Task: estimate the r2SCAN result for the complex formed by Be replacing In and a P-on-In antisite (Be_In–P_In) in zinc-blende InP (F-43m, #216) (charge -1, atom: Be with 4 P at 2.22 Å, part of the defect).
Answer: ground-state partial charge on beryllium from Bader analysis 1.56 e